compound	symmetry	theory	cell volume per atom [Å^3/atom]
Co4Pd6Pt4Be	I4/mmm, No. 139	DFT-PBEsol	13.2
LaBiO2	Cccm, No. 66	DFT (r2SCAN)	21.3
Sb5B24O2N22Br6F	P1, No. 1	r2SCAN+rVV10	13.9
Mo7C2	P21/c, No. 14	DFT (r2SCAN)	13.5